At the GGA-PBE level, a neutral titanium-on-zirconium antisite defect in rhombohedral ZrTiN2 (R-3m) (32-atom supercell) shows a mean outward relaxation of the nearest neighbours around the defect of -0.058 Å and a greatest distance moved by any host atom of 0.064 Å.
According to DFT-LDA, a sheet of AgNO2 (Imm2) (5 layers) has a cleaving energy of 0.8 J m⁻².
At the GGA-PBEsol level, the (11-20) surface of wurtzite CdSe (P63mc) (6.4 Å film) shows a theoretical VBM–CBM gap of 1.8 eV. When bulk CdSe (hexagonal, P63mc) is measured, the band gap is 1.7 eV.
According to HSE, the tetragonal Pb3Sn2SeTe4 (100) surface (I4mm) (8.9 Å thick film) has a theoretical minimum direct band gap of 0.872 eV.
According to r2SCAN+D3(BJ), an ultrathin sheet of 2H-stannic sulfide (P-3m1) (4-layer) has a VBM depth below vacuum of 7.0 eV. In the lab, SnS2 (P-3m1) shows an ionisation energy of 6.44 eV (single crystal, 300 K, slight surface contamination, possible band bending, XPS).
According to GGA-PBEsol, cubic LuCu5 has a density of states N(E) averaged over approximately E_F ± 0.4 eV of 0.479 states/eV per atom.
At the PET-OMat-S (machine-learned potential) level, the trigonal AgCuAl3 (11-20) surface (P3m1) (8.4 Å thick film) shows a surface energy per unit area of 0.8 J m⁻².
According to GGA-PBEsol, the (10-10) surface of CoNi (R-3m) (5.6 Å film) has a surface energy per unit area of 2.8 J m⁻².
At the GGA-PBE level, Ga3AlN4 (Pm) shows a cell length a of 5.194 Å, a unit-cell edge length b of 3.195 Å, a c-axis lattice parameter of 5.532 Å and an angle between the a and c axes of the conventional cell of 90.04 °.
According to HSE, the (11-20) surface of rhombohedral indium gallium zinc oxide (InGaZnO4) (R3m) (6.6 Å thick film) has a theoretical minimum direct band gap of 3.403 eV. Experimentally, bulk InGaZnO4 (R-3m) has a band gap of 3.5 eV (single crystal).
According to GGA-PBEsol, a neutral vacant phosphorus site in gallium monophosphide (GaP) (32-atom supercell) (remark: doubtful) has a net spin magnetic moment per cell of 0.330 μB and a max. atomic spin moment m_s of 0.025 μB.
At the DFT-LDA level, trigonal Ti2CrN3 (P-3m1) shows a density of states N(E) averaged over approximately E_F ± 0.2 eV of 0.508 states/eV per atom, a spin polarisation near the Fermi level of 18.27 % and a max. atomic spin moment m_s of 1.871 μB.
At the r2SCAN+rVV10 level, a sheet of InTe (P63/mmc) (1 layer) shows a VBM depth below vacuum of 5.7 eV.
At the DFT-LDA level, a (010) film of WMo2 (about 9 Å thick ({110} on the underlying cubic axes), with Ta for the outermost Mo) shows an E_vac − E_F of 5.0 eV.
According to PET-MAD-S 1.6 (machine-learned potential), the (100) surface of orthorhombic LaGaO3 (Pnma) (5.5 Å film) has a surface energy per unit area of 1.2 J m⁻².
At the WC level, the trigonal TlAlPAs (11-20) surface (P3m1) (8.2 Å thick film) shows a VBM depth below vacuum of 5.1 eV.